Sr-In compound SrIn2 (P63/mmc) / r2SCAN+rVV10 / elastic shear modulus 34 GPa / elastic modulus (E) 79 GPa